OZnZr<sub>6</sub> (P-1, #2) | r2SCAN | mean interband ε2 from 800 to 2500 nm 40
Ga<sub>5</sub>PtRh<sub>4</sub> (P4/mmm, #123) | r2SCAN | mean interband ε2 from 800 to 2500 nm 29
GaYb<sub>2</sub> (Pnma, #62) | r2SCAN | mean interband ε2 from 800 to 2500 nm 30
SrIrIn3 (Imma) | r2SCAN | mean interband ε2 from 800 to 2500 nm 22
Hf<sub>2</sub>HgPd<sub>3</sub> (P4mm, #99) | r2SCAN | mean interband ε2 from 800 to 2500 nm 16
MgSnZr<sub>2</sub> (I4/mmm, #139) | r2SCAN | mean interband ε2 from 800 to 2500 nm 27
IrMn<sub>2</sub>Ti<sub>3</sub> (P4/mmm, #123) | r2SCAN | mean interband ε2 from 800 to 2500 nm 30
Rh5SnP (P4/mmm) | r2SCAN | mean interband ε2 from 800 to 2500 nm 50
CaGaPRu<sub>2</sub> (I4mm, #107) | r2SCAN | mean interband ε2 from 800 to 2500 nm 28
RuTiZr (Cmcm, #63) | r2SCAN | mean interband ε2 from 800 to 2500 nm 37
AgMgPd (Cm, #8) | r2SCAN | mean interband ε2 from 800 to 2500 nm 28
InTh<sub>8</sub> (I4/mmm, #139) | r2SCAN | mean interband ε2 from 800 to 2500 nm 92